Formula & Symmetry & Case & Functional & Remark & Substitution energy [eV] \\
\hline
ScAg$_2$In$_4$ & P4/mmm & point defect Zn$_{In}$, 1 in 16 & HSE06 & doubtful: it includes the strain energy of another functional's geometry & 0.2 \\
cation-ordered rock-salt lithium orthoniobate & - & point defect Ga$_{Nb}$, 1 in 4 & PBEsol & - & 8.0 \\
CuSbTe & P2$_1$3 & point defect Br$_{Te}$, 1 in 8 & r2SCAN+SOC & doubtful: it includes the strain energy of another functional's geometry & -0.1 \\
Cd$_2$GeAs$_4$ & Pnma & point defect Hg$_{Cd}$, 1 in 8 & r2SCAN & - & 0.6 \\
niobium trisulfide-I & - & point defect Ge$_{S}$ (site 4 of 6), 1 in 24 & LDA & doubtful: it includes the strain energy of another functional's geometry & 2.2 \\
Ca$_2$Ni$_4$InSb$_3$ & C222 & point defect La$_{Ca}$, 1 in 6 & PBEsol & - & -0.9 \\
monoclinic indium germanate & - & point defect Ta$_{Ge}$, 1 in 8 & HSE06 & doubtful: it includes the strain energy of another functional's geometry & -2.4 \\
Ca$_4$Ir & Pm$\bar{3}$m & point defect Fe$_{Ir}$, 1 in 8 & r2SCAN+rVV10 & doubtful: it includes the strain energy of another functional's geometry & 2.1 \\